Crystal & Case & Theory & Remark & Result \\
\hline
o-ZrO2 (Pca2₁, polar) with 1.56% of O sites vacant and uncompensated & (001) film at +2% biaxial strain, Zr32O63 cell, uniform polarization reversal with oxygen crossing the cation planes, through Pbcm & r2SCAN & not checked against measurements & ferroelectric switching barrier 142.9 meV per formula unit; relative energy of the reversed state (initial state = 0, dopants not redistributed) -0.1 meV per formula unit; half the switched polarization along c 71.1 μC/cm2 \\
acid hydrolysis of the Sn–O bond in the SnO2 cluster model SnF3-OSn(OH)3 by aqueous H3O⁺ & 3 further explicit waters, etchant at 1 mol/L, hydrolysis & ωB97M-V/C-PCM//B3LYP-D4 & this method missed its lab check; the metal has fewer neighbors than in many solids, so may react far more easily than its film; the metal may hold too few waters; ωB97M-V's barriers on metals are below measured ones; forms with a further bridge, which can be much lower, were left out & ΔG‡ at 25 °C (maximum rise in G from the reactants or any prior minimum) 73.0 kJ mol⁻¹; log₁₀(k_TST/s⁻¹) per bond (25 °C, [etchant] = 1 M) 0.0 \\